Calculated properties

[r2SCAN+rVV10] rubidium holmium sulfide RbHoS2 (R-3m, #166), at 600 kelvin: phonon thermal conductivity (κ_ph) = 2.2 W/m·K, κ_L (isotopically pure) = 2.2 W/m·K, polycrystalline lattice thermal conductivity (100 nm grain size) = 1.8 W/m·K, phonon thermal diffusivity D_ph = 1.4 mm²/s, C_V = 1.54 MJ/(m³ K), heat-capacity-weighted relative anharmonic linewidth (% of phonon frequency) = 3.7
[r2SCAN+U] RbFe(SeO4)2 (P321) (remark: has imaginary modes): minimum phonon frequency (negative if imaginary) = -64 cm-1, phonon cut-off frequency ν_max = 970 cm-1
[r2SCAN meta-GGA] sodium monophosphide (NaP) (P2_12_12_1, #19): static k value = 12.8
[r2SCAN meta-GGA] dysprosium hafnium sulfide Dy2HfS5 (Pnma, #62), at 300 kelvin: κ_ph ∥ a = 2.6 W/m·K, κ_ph ∥ b = 3.5 W/m·K, κ_ph ∥ c = 3.4 W/m·K
[r2SCAN meta-GGA] LaBiO4 (C2/c): rms atomic displacement of lanthanum per Cartesian direction at 298 K = 0.071 Å, rms atomic displacement of bismuth per Cartesian direction at 298 K = 0.066 Å, rms atomic displacement of oxygen per Cartesian direction at 298 K = 0.089 Å
[r2SCAN meta-GGA] copper ruthenium oxide CuRu3O12 (R3c, #161): energy above the ground-state hull = 103 meV/atom, crystal binding energy relative to isolated atoms = 4.25 eV/atom, ρ_calc = 3.19 g/cm3
[r2SCAN meta-GGA] SiP2O7 (P21/c): frequency of the most intense IR-active phonon = 1128 cm-1, intensity of the strongest IR band = 1770 km/mol, total IR intensity = 10337 km/mol, highest infrared-active longitudinal optical mode frequency = 1309 cm-1
[r2SCAN+U] calcium nickel titanium oxide Ca3NiTiO6 (R-3c, #167), at 300 kelvin: phonon thermal conductivity (κ_ph) = 2.5 W/m·K, κ_L (isotopically pure) = 2.5 W/m·K, polycrystalline lattice thermal conductivity (100 nm grain size) = 2.2 W/m·K, phonon thermal diffusivity D_ph = 0.90 mm²/s, C_V = 2.81 MJ/(m³ K), heat-capacity-weighted relative anharmonic linewidth (% of phonon frequency) = 5.8